CdO$_3$Si (R$\bar{3}$); DFT (r2SCAN); energy of formation -2.2 eV/atom; vs experiment: CdO3Si (monoclinic, P21/c): formation enthalpy = -1189 kJ/mol (298 K)